First-principles data

Within RPBE + transition-state theory with a kT/h prefactor, a near-interfacial As DB backed by one Al and two Ga in the Al$_{2}$O$_{3}$/GaAs(001) heterostructure (As-terminated substrate) (1.0 Å into the GaAs from interface 2, the lower As-terminated (001) face of GaAs against Al2O3, total charge 0, reaction: As• + NH3 → As-NH2 + H) (remark: one path at one site in one model; the released atom ends up bonded, not free; not checked against measurements) is found to have an order of magnitude, log10(k/s⁻¹), of the forward rate with zero-point vibrational energy correction at 125 °C of -3.2 and an order of magnitude, log10(k/s⁻¹), of the forward rate with zero-point vibrational energy correction at 400 °C of 3.6.
near-interface V_O, SiO$_{2}$ on the polar faces of GaN (1.8 Å into the amorphous SiO2 from interface 2, the N face, (000-1), of GaN against SiO2, total charge +1, reaction: H in the O vacancy → the vacancy + H on a nearby anion) was studied in HISS + transition-state theory with a kT/h prefactor (remark: one path at one site in one model; not checked against measurements), where its order of magnitude, log10(k/s⁻¹), of the forward rate with zero-point vibrational energy correction at 125 °C equals -6.0, its order of magnitude, log10(k/s⁻¹), of the forward rate with zero-point vibrational energy correction at 400 °C equals 2.0, its decadic logarithm of the ZPVE-corrected rate constant of the reverse reaction in s⁻¹ at 125 °C equals 1.3 and its decadic logarithm of the ZPVE-corrected rate constant of the reverse reaction in s⁻¹ at 400 °C equals 6.3.
Within HSE06 + transition-state theory with a kT/h prefactor, a Ge dangling bond back-bonded to three Ge atoms near the Al$_{2}$O$_{3}$/Ge(001) interface (0.6 Å into the Ge from interface 2, the lower (001) face of Ge against Al2O3, total charge +1, reaction: Ge-H → bare Ge + H in a nearby bond) (remark: one path at one site in one model; a carrier stays in the bands, so the reacting atoms have another charge; not checked against measurements) is found to have an order of magnitude, log10(k/s⁻¹), of the forward rate with zero-point vibrational energy correction at 125 °C of -11.9, an order of magnitude, log10(k/s⁻¹), of the forward rate with zero-point vibrational energy correction at 400 °C of -1.5, a decadic logarithm of the ZPVE-corrected rate constant of the reverse reaction in s⁻¹ at 125 °C of 4.3 and a decadic logarithm of the ZPVE-corrected rate constant of the reverse reaction in s⁻¹ at 400 °C of 8.0.
an O vacancy near the interface of the (001) face of monoclinic HfO$_{2}$ on amorphous SiO$_{2}$ (2.2 Å into the amorphous SiO2 from interface 1, total charge 0, reaction: among the atoms of Si-Si + HCl, a step that breaks Si-Si and Cl-H and forms Hf-Cl, Hf-O, Si-Cl, Si-O and Si-H) was studied in r²SCAN+rVV10 + transition-state theory with a kT/h prefactor (remark: one path at one site in one model; a more direct path may be much lower; HSE06 and r2SCAN have different tops; r2SCAN's zero-point terms may not suit the hybrids; not checked against measurements), where its order of magnitude, log10(k/s⁻¹), of the forward rate with zero-point vibrational energy correction at 125 °C equals -2.7, its order of magnitude, log10(k/s⁻¹), of the forward rate with zero-point vibrational energy correction at 400 °C equals 3.9, its decadic logarithm of the ZPVE-corrected rate constant of the reverse reaction in s⁻¹ at 125 °C equals -30.2 and its decadic logarithm of the ZPVE-corrected rate constant of the reverse reaction in s⁻¹ at 400 °C equals -12.3.
a C dangling bond with three Si back bonds near the interface of SiO$_{2}$ on 4H-SiC{0001} polar faces (0.8 Å into the 4H-SiC from interface 2, the C face, (000-1), of 4H-SiC against SiO2, total charge -1, reaction: C-H + H in a bond of the channel → bare C + H2) was studied in HISS + transition-state theory with a kT/h prefactor (remark: one path at one site in one model; the bonds that change differ from those named; more than one step, with one saddle converged; only one step of a longer route, starting from an intermediate; the bond breaks after this top; the same calculation in HSE06 missed its lab check), where its order of magnitude, log10(k/s⁻¹), of the forward rate with zero-point vibrational energy correction at 125 °C equals -35.4, its order of magnitude, log10(k/s⁻¹), of the forward rate with zero-point vibrational energy correction at 400 °C equals -15.4, its decadic logarithm of the ZPVE-corrected rate constant of the reverse reaction in s⁻¹ at 125 °C equals -18.4 and its decadic logarithm of the ZPVE-corrected rate constant of the reverse reaction in s⁻¹ at 400 °C equals -5.4.
Within r²SCAN + transition-state theory with a kT/h prefactor, an O vacancy near the interface of HfSiO4 on Si(001) (0.9 Å into the amorphous HfSiO4 from interface 1, the upper (001) face of Si against HfSiO4, total charge 0, reaction: Si-Si + H2 → Si-H + H-Si) (remark: one path at one site in one model; not checked against measurements) is found to have an order of magnitude, log10(k/s⁻¹), of the forward rate with zero-point vibrational energy correction at 125 °C of -4.8, an order of magnitude, log10(k/s⁻¹), of the forward rate with zero-point vibrational energy correction at 400 °C of 2.7, a decadic logarithm of the ZPVE-corrected rate constant of the reverse reaction in s⁻¹ at 125 °C of -11.0 and a decadic logarithm of the ZPVE-corrected rate constant of the reverse reaction in s⁻¹ at 400 °C of -1.0.
a normal Al–O bond near the interface of SiO$_{2}$ with the polar faces of Al$_{0.25}$Ga$_{0.75}$N (0.1 Å into the amorphous SiO2 from interface 1, the metal face, (0001), of Al0.25Ga0.75N against SiO2, total charge 0, reaction: Al-O + H2 → Al-H + H-O) was studied in HSE06 + transition-state theory with a kT/h prefactor (remark: one path at one site in one model; the reactants have a lower arrangement; not checked against measurements), where its order of magnitude, log10(k/s⁻¹), of the forward rate with zero-point vibrational energy correction at 125 °C equals 6.5 and its order of magnitude, log10(k/s⁻¹), of the forward rate with zero-point vibrational energy correction at 400 °C equals 9.3.
a Ga dangling bond (backed by two As and one O) near the interface of Al2O3 on cation-terminated In0.5Ga0.5As(001) (0.5 Å into the In0.5Ga0.5As from interface 1, the upper cation-terminated (001) face of In0.5Ga0.5As against Al2O3, total charge 0, reaction: Ga-H → bare Ga + H on a nearby anion) was studied in RPBE + transition-state theory with a kT/h prefactor (remark: one path at one site in one model; not checked against measurements), where its order of magnitude, log10(k/s⁻¹), of the forward rate with zero-point vibrational energy correction at 125 °C equals -0.8 and its order of magnitude, log10(k/s⁻¹), of the forward rate with zero-point vibrational energy correction at 400 °C equals 5.1.
the SiO$_{2}$/Si(001) interface with a Si dangling bond backed by two Si and one O (model 3) (0.7 Å into the Si from interface 2, total charge -1, reaction: Si-H → H in one of that atom's back bonds) was studied in HISS + transition-state theory with a kT/h prefactor (remark: one path at one site in one model; a carrier stays in the bands, so the reacting atoms have another charge; the same calculation in HSE06 missed its lab check), where its order of magnitude, log10(k/s⁻¹), of the forward rate with zero-point vibrational energy correction at 125 °C equals -13.9 and its order of magnitude, log10(k/s⁻¹), of the forward rate with zero-point vibrational energy correction at 400 °C equals -2.7.
an O dangling bond backed by one Al near the amorphous Al$_{2}$O$_{3}$/monolayer MoS$_{2}$ interface (0.9 Å into the amorphous Al2O3 from interface 2, total charge 0, reaction: O-H → bare O + H on a nearby anion) was studied in HSE06+D3(BJ) + transition-state theory with a kT/h prefactor (remark: one path at one site in one model; a route with other bond changes is lower; not checked against measurements), where its order of magnitude, log10(k/s⁻¹), of the forward rate with zero-point vibrational energy correction at 125 °C equals -31.9 and its order of magnitude, log10(k/s⁻¹), of the forward rate with zero-point vibrational energy correction at 400 °C equals -13.3.
a normal Si-N bond close to the Si(001)/Si$_{4}$O$_{5}$N$_{2}$ interface (0.9 Å into the Si from interface 1, total charge 0, reaction: Si-N + H2O → Si-OH + H-N) was studied in HISS + transition-state theory with a kT/h prefactor (remark: one path at one site in one model; the bonds that change differ from those named; not checked against measurements), where its order of magnitude, log10(k/s⁻¹), of the forward rate with zero-point vibrational energy correction at 125 °C equals -37.3, its order of magnitude, log10(k/s⁻¹), of the forward rate with zero-point vibrational energy correction at 400 °C equals -16.5, its decadic logarithm of the ZPVE-corrected rate constant of the reverse reaction in s⁻¹ at 125 °C equals -19.1 and its decadic logarithm of the ZPVE-corrected rate constant of the reverse reaction in s⁻¹ at 400 °C equals -5.8.
Within r²SCAN+rVV10 + transition-state theory with a kT/h prefactor, a regular Si-Si bond near the interface of SiO2 on Si0.5Ge0.5(001) strained to Si (1.6 Å into the Si0.5Ge0.5 from interface 1, total charge 0, reaction: Si-Si + NH3 → Si-NH2 + H-Si) (remark: one path at one site in one model; an end point may not be fully relaxed; the start differs between HSE06 and r2SCAN; not checked against measurements) is found to have an order of magnitude, log10(k/s⁻¹), of the forward rate with zero-point vibrational energy correction at 125 °C of -15.5 and an order of magnitude, log10(k/s⁻¹), of the forward rate with zero-point vibrational energy correction at 400 °C of -3.7.